ωB97M-V//PBE0-D3(BJ) predicts that the gas-phase reaction Zr(allyl)(NMe2)3 → Zr(NMe2)3 + allyl (remark: not checked against measurements) has a bond dissociation enthalpy at 298 K of 275.2 kJ/mol, a G(products) − G(reactants) at 298 K and 1 bar of 223 kJ/mol, a G(products) − G(reactants) at 500 K and 1 bar of 187 kJ/mol and a G(products) − G(reactants) at 700 K and 1 bar of 152 kJ/mol.
ωB97M-V/SMD//B3LYP-D4 gives the PO(OH)2–OSi(OH)3 molecule in water (starting species, no attack yet on the dash-marked bond) a P-O Wiberg bond order (bond to the leaving group) of 0.75, a q_IAO(central P) of 2.28 e, a leaving-oxygen IAO charge of -0.98 e, a HOMO eigenvalue of -11.441 eV and a LUMO energy (may be a diffuse state) of 0.511 eV.
HSE06 (relaxed in HSE06) gives F interstitial in amorphous In-Ga-Zn-O (In:Ga:Zn = 1:4:1) (site occupied as fluoride at defect charge -1, F bound 1.91 Å from Ga and 2.20 Å from In, electron chemical potential at the CBM, ½F2 reference state) (remark: a learned potential made the glass; not checked against measurements; one site in one model) an energy required to form the defect in charge state -1 of -2.88 eV.
ωB97M-V//ωB97X-D3(BJ) gives the gas-phase dissociation GaH3(NMe3)⁺ → GaH3 + NMe3⁺ (remark: not checked against measurements) a dissociation energy D_0 of 0.06 eV.
harmonic transition-state theory on r²SCAN+rVV10//rev-vdW-DF2 gives CH3NH(ads) → CH3N(ads) + H(ads) on the Ru(10-15) surface (remark: the same calculation in rev-vdW-DF2 missed its lab check on barriers) a decadic logarithm of the forward rate coefficient in s⁻¹ at 200 °C of 5.0, a decadic logarithm of the forward rate coefficient in s⁻¹ at 300 °C of 6.5, a decadic logarithm of the forward rate coefficient in s⁻¹ at 400 °C of 7.5 and a log10 of the reverse rate coefficient in s⁻¹ per surface site at 300 °C, for unit coverages of the reacting species of 2.9.
ωB97M(2)//PBE0-D3(BJ) predicts that the gas-phase reaction ZrCl4(NH3) → ZrCl4 + NH3 (remark: not checked against measurements) has a bond dissociation enthalpy at 298 K of 93.5 kJ/mol.
scalar-relativistic r²SCAN predicts that a single gas-phase pair of neutral Zr and Sb atoms (lowest electronic state found, interaction energy divided by the bare nuclear Coulomb repulsion) (remark: not checked against measurements; r2SCAN's free Zr atom has a configuration that isn't the lowest in CCSD(T)) has a V(r)/[Z₁Z₂e²/(4πε₀r)] at a separation of 1.8 Å of 0.000546, a V(r)/[Z₁Z₂e²/(4πε₀r)] at a separation of 2 Å of 0.000148, a V(r)/[Z₁Z₂e²/(4πε₀r)] at a separation of 2.2 Å of -8.43e-05 and a V(r)/[Z₁Z₂e²/(4πε₀r)] at a separation of 2.4 Å of -0.000188.
scalar-relativistic LDA gives a single gas-phase pair of neutral Ru and In atoms (head-on approach along the lowest potential curve found, at the stated c.m. energy) (remark: not checked against measurements) a r_min at 1000 eV of 0.701 Å and a r_min at 3000 eV of 0.504 Å.
CCSD(T)//ωB97X-D3(BJ) gives the gas-phase dissociative ionization e⁻ + Mo(CO)(PH3) → Mo(PH3)⁺ + CO + 2 e⁻ (remark: not checked against measurements; a large triples correction; a ground state's spin is unsure; the neutral has a lower form) a 0 K thermochemical threshold energy of 6.93 eV.
ωB97M-V/SMD//B3LYP-D4 with 12 explicit outer waters predicts that aqueous [Ga(C2H3N3)(OH)(H2O)4]²⁺ (octahedral, singlet, ligand bound by 1 ring N, protonated at ring N; ligand, in any protonation state: 1,2,3-triazole) has a Σq_IAO(outer H2O) of 0.62 e.
rev-vdW-DF2 gives the reaction CHCHCHCHCC* → CCHCHCHCC* + H* on Mo(111) (remark: this method missed its lab check) an activation energy from the adsorbed reactant of 0.14 eV.
r²SCAN-D4//PBE0-D3(BJ) gives the gas-phase reaction La(acac)3 + H2O → La(OH)(acac)2 + Hacac (acac: acetylacetonato) (remark: not checked against measurements) a ΔH_298K for the reaction of 76.7 kJ/mol.
PBE0-D3(BJ)//ωB97X-D3(BJ) gives dissociative electron capture by gaseous HfS2 to give HfS⁻ and atomic sulfur (remark: not checked against measurements) a 0 K thermochemical threshold energy of 3.47 eV.
rev-vdW-DF2 gives one hafnium atom substituting for nickel in the uppermost plane of the nickel-terminated (100) face of delta-Ni2Si (cell edges b₀ < a₀ < c₀) (remark: this method missed its lab check on pure metals; the clean slab may be magnetic) an E_sub (Hf from Hf(s), Ni to FM Ni(s)) of 0.24 eV.
DFT (r2SCAN) predicts that wurtzite Al0.75Sc0.25N with substitutional Hf (2.08% of cations) and substitutional C (2.08% of anions) (cell and ions relaxed to zero stress, one Al35Sc12HfCN47 SQS cell, single ferroelectric domain) (remark: not checked against measurements) has an elastic tensor component C11 of 327 GPa, an elastic tensor component C12 of 147 GPa, an elastic tensor component C13 of 127 GPa, an elastic tensor component C33 of 237 GPa and an elastic tensor component C44 of 106 GPa.
scalar-relativistic r²SCAN gives a single gas-phase pair of neutral K and Ni atoms (lowest state found, referenced to the free atoms) (remark: not checked against measurements) an interaction energy ΔE_int at 1.8 Å of 0.587 eV, an interaction energy ΔE_int at 2 Å of -0.047 eV and an interaction energy ΔE_int at 2.2 Å of -0.753 eV.
r²SCAN+rVV10 predicts that a Cl atom (bonded to Al of the surface) of reacted SiHCl3 (split into Cl2HSi (on Al and O) and Cl (on Al)) on bare α-Al2O3(0001) (coverage 0.73 per nm²) (remark: other products may be lower) has a length of the Cl-Al bond to the substrate of 2.15 Å and a height relative to the topmost heavy atom of the surface before adsorption of 2.8 Å.
LC-ωPBE-D3(BJ)/SMD//B3LYP-D4 with no outer waters gives the aqueous conversion of [NbO(NO3)(OH)2(H2O)2] (distorted octahedral, singlet, ligand bound by 1 O) to [NbO(NO3)(OH)2(H2O)2] (pentagonal bipyramidal, singlet, ligand bound by 2 O) (ligand, in any protonation state: nitrate) (remark: not checked against measurements) a standard Gibbs energy difference (products − reactants) at 25 °C of 18.1 kJ/mol.
hybrid DFT (HSE06) gives a Zn-on-Ga antisite defect next to a Zn-on-Ga antisite defect in InGaZnO4 (P2/m) (Ga and Zn ordered in rows, charge +1, spin 3/2, about Cs symmetry, nucleus: O with 3 Zn at 2.00 to 2.01 Å, with the most spin) a PAW-sphere p spin population of the atom of 0.674 electrons.
transition-state theory on r²SCAN+rVV10 predicts that the reaction Si-O + H2O → Si-OH + H-O of one molecule with one Si-O bond in densified vitreous SiO2 (for cleavage of one 1.62 Å bond selected for a low transition-state energy, where the attacked Si has 4 O neighbors and the departing O has 2 Si neighbors, with an Si–O–Si angle of 138°) (remark: not checked against measurements; the glass is a bond-switching model; no tunnelling or back reaction) has a pre-exponential factor including the ZPE term at 25 °C (log10 of the value in s⁻¹) of 15.0, a log₁₀ of the elementary-step rate constant in s⁻¹ once the molecule has reached the bond, at 400 °C of 8.3, a log10 of the reaction rate per bond in s⁻¹ at 400 °C, in equilibrium with the gas at 1 bar of 2.8, a pre-exponential factor including the ZPE term at 400 °C (log10 of the value in s⁻¹) of 14.0, a log₁₀ of the elementary-step rate constant in s⁻¹ once the molecule has reached the bond, at 900 °C of 10.4 and a log10 of the reaction rate per bond in s⁻¹ at 900 °C, in equilibrium with the gas at 1 bar of 3.7.
hybrid DFT (HSE06) gives a Cu dopant on a Ti site in rutile (TiO2) (charge 0, spin 3/2, about C1 symmetry, nucleus: O with 1 Cu at 1.97 Å and 2 Ti at 2.14 to 2.17 Å, 1.97 Å from the atom with the most spin) (remark: a lower, rearranged state exists) a ¹⁷O hyperfine coupling (Axx + Ayy + Azz)/3 of -31.3 MHz, an anisotropic part b of the ¹⁷O hyperfine interaction (A∥ = a_iso + 2b) of -39.8 MHz, a quadrupolar coupling constant χ of oxygen-17 of -13.3 MHz, a η_EFG of 0.36, a net spin within the atom's Voronoi cell of 1.034 electrons and a site-projected net spin of s character (PAW sphere) of 0.019 electrons.
DFT (PBEsol) gives a perovskite SrTiO3/LaAlO3 (001) superlattice (alternating 1 and 1 cation layers, zero stress, space group P4bm, pseudocubic axes with a ≤ b) (remark: the same calculation in r2SCAN+rVV10 missed its lab check; omits the quantum motion that keeps real SrTiO3 non-polar) a soft-mode frequency along the a axis of 118 cm-1, a polar soft-mode frequency ωSM along b of 118 cm-1, a soft-mode frequency along the c axis of 178 cm-1, a Δε_soft/ε_ion along a of 0.14, a soft-mode fraction of the ionic dielectric tensor component ε_ion,bb of 0.14 and a soft-mode share of the c-axis lattice permittivity of 0.36.
DFT (r2SCAN) gives FeAl6 (Cmcm) (relaxed using the r2SCAN functional, b the shortest axis and c the longest) a ballistic-limit conductance per cross-sectional area, current crossing the (001) plane of 0.367 ×10¹⁵ S/m², a ballistic-limit conductance per cross-sectional area, current crossing the (100) plane of 0.174 ×10¹⁵ S/m², a ballistic-limit conductance per cross-sectional area, current crossing the (010) plane of 0.401 ×10¹⁵ S/m², a ballistic-limit conductance per cross-sectional area, current crossing the (110) plane of 0.327 ×10¹⁵ S/m², a ballistic-limit conductance per cross-sectional area, current crossing the (101) plane of 0.286 ×10¹⁵ S/m² and a ballistic-limit conductance per cross-sectional area, current crossing the (011) plane of 0.401 ×10¹⁵ S/m².
HSE06 on r²SCAN geometries predicts that a Zn atom (bonded to 4 O; 3.96 Å from the defect) at interstitial H (charge +1; as a hydroxyl; nearest metals Zn at 2.4 Å, Zn at 2.5 Å, Zn at 2.5 Å, Zn at 2.6 Å and Zn at 2.6 Å) in amorphous oxide of Ga and Zn in the atomic ratio 1:5 (remark: such values missed their lab check; a learned potential made the glass) has a C_Q(⁶⁷Zn) of 24.5 MHz.
DFT (PBEsol) gives vacancy-compensated Al-doped Pca2₁ HfO2, Al on 6.25% of cation sites and vacancies on 1.56% of O sites ((111) epitaxial film, biaxial strain of 0%, alloy modelled by one Hf30Al2O63 SQS, spatially uniform switching where the spacer layers turn polar and the polar layers turn into spacers) (remark: not checked against measurements) an energy offset of the reversed-polarization state from the starting state, without dopant migration of 23.2 meV per formula unit and a ½ΔP on switching, c-axis component of 44.0 μC/cm2.
rev-vdW-DF2 predicts that an adlayer of MoCp on Mo/N-terminated β-Mo2N(001) (1.08 nm² surface supercell) (remark: not checked against measurements; a forced packing, past saturation) has an average formation energy per adsorbate at a coverage of 5.6 nm⁻², relative to bulk Mo and gas-phase CH4 and H2 of 5.91 eV.
transition-state theory on optB88-vdW//r²SCAN+rVV10 gives the reaction [C5H9O2]* + HfCp(NMe2)3 → NMe2* + [C5H9O2]Hf(C5H5)(NMe2)2* (HfCp(NMe2)3 = (cyclopentadienyl)tris(dimethylamido)hafnium) at a full inhibitor layer of pivalic acid (bound by tBuCOOH → C5H9O2* + ½ H2; 3.4 per nm²), less one molecule per cell, on Cu(111) (clean surface) (cell footprint 1.48 nm², gas pressure set to 10 Pa) (remark: not checked against measurements; a lower path may exist; a product has no bond to the surface, and might desorb; with estimated vibrations) a log10 of the net rate per site in s⁻¹ at 150 °C, ignoring competing reactions of -7.9, a log10 of the net rate per site in s⁻¹ at 250 °C, ignoring competing reactions of -6.6 and a log10 of the net rate per site in s⁻¹ at 350 °C, ignoring competing reactions of -5.9.
harmonic transition-state theory on r²SCAN+rVV10//rev-vdW-DF2 gives the step in which adsorbed RuF5 and adsorbed AlH2 react to give adsorbed RuF4 and adsorbed AlH2F on Al-terminated RuAl(100) (remark: the same calculation in rev-vdW-DF2 missed its lab check on barriers) a log₁₀(k1/s⁻¹), forward step, per site with θ = 1 for each adsorbed reactant, T = 200 °C of 2.5, a log₁₀(k1/s⁻¹), forward step, per site with θ = 1 for each adsorbed reactant, T = 300 °C of 4.4, a log₁₀(k1/s⁻¹), forward step, per site with θ = 1 for each adsorbed reactant, T = 400 °C of 5.8 and a log10 of the reverse rate coefficient in s⁻¹ per surface site at 300 °C, for unit coverages of the reacting species of -16.3.
a collision-limit estimate on r²SCAN-D4//PBE0-D3(BJ) with Lindemann falloff gives the gas-phase reaction Hdmpd → dmpd + H (Hdmpd: 2,4-dimethyl-1,3-pentadiene, dmpd: 2,4-dimethylpentadienyl) (remark: not checked against measurements) a log10 of an upper bound on the rate constant in s⁻¹ at 300 °C, in 100 Pa of N2 of -13.4.
ωB97X-D3(BJ) gives the reactant complex (RC) of the protolysis HfCl4(g) + CH3OH(g) → Hf(CH3O)Cl3(g) + HCl(g) (spin-zero state) a relative entropy at 298 K and 1 bar (vs. separated reactants) of -138.4 J/(mol K) and a Hirshfeld charge of the first reactant fragment of -0.24 e.
DFT (PBEsol) predicts that the Al adatom on a D0_22-structured Al3Nb(001) slab terminated by Al atoms (unreconstructed, termination with the lowest surface energy) (remark: not checked against measurements; this ideal face wouldn't be stable in equilibrium) has an E_f,eff (300 °C, stoichiometric bulk reference) of 0.12 eV.
BEEF-vdW on rescaled rev-vdW-DF2 geometries gives atomic H on the Si-terminated C54-TiSi2(111) surface (axes a < b < c, 1.5 H atoms/nm², most stable site) (remark: the same calculation in rev-vdW-DF2 missed its lab check on pure metals; the clean surface is partly reconstructed) a dissociative adsorption energy of gaseous H2 per H atom (negative for exothermic adsorption) of -0.15 eV.